* Ge2SiN4 (P21/m): LDA calculated min. direct gap 3.558 eV
* Nb3Mn8Al (P3m1), -3% biaxial strain in the (0001) plane: PBE relative change in the (0001) interplanar spacing 3.247 %